compound; space group; system; functional; remark; result; measured
Ta2NbN3; P-62m; -; DFT (PBEsol); -; "unit cell dimension a 5.071 Å; length of lattice vector c 2.866 Å; density 12.93 g/cm³; avg. NN distance rNN 2.212 Å; average nearest-neighbor distance around N (CN = 6) 2.216 Å"; -
TiHfSi2; P2_1/c; 2/2 superlattice; DFT (PBEsol); -; density of states within about 0.4 eV of the Fermi energy 0.352 states/eV per atom; -
Ga3AsSb2; P3m1; -; r2SCAN meta-GGA; doubtful; density of states within about 0.4 eV of the Fermi energy 0.029 states/eV per atom; -
zinc-blende GaSb; F-43m; -; PET-OMat-S (machine-learned potential); -; bulk elastic modulus 46 GPa; bulk modulus = 57 GPa (zincblende)
InGaTe2; -; sheet, two layers, turned 180°, Te over In; HSEsol; -; calculated band gap Eg 1.5 eV; -
CsCl-type cesium iodide; Pm-3m; -; AM05; -; average electron effective mass 0.29 m_e; electron mass = 0.42 m_e (CsCl type, band mass, not polaron mass)
GST124; -; isolated sheet; r2SCAN meta-GGA; doubtful; EA 4.1 eV; -
Sn2SiGeC4; P3m1; 3/3 superlattice; DFT (PBE); -; mh* (harmonic average over directions) 0.433 m_e; -